Computed values

Task: estimate the r²SCAN result for EuOs4Sb12 (space group Im-3).
Answer: largest atomic moment 6.86 μB, magnetisation 0.16 T, size of the spin polarisation at Fermi level 39 % and lead of parallel spins over the best other order 21 meV per magnetic atom
In the lab, it shows a saturation moment per atom of 0.353 μB (filled skutterudite, single crystal, printed per Eu).

Task: estimate the HSE result for Zr5F16 (space group P4/nnc).
Answer: volume 11.7 Å³ per atom